According to mBEEF, Co4 Si4 Zr3 in Immm (-2.4% isotropic strain within the (001) plane) has an electronic density of states near the Fermi level (within about 0.4 eV) of 0.594 states/eV per atom.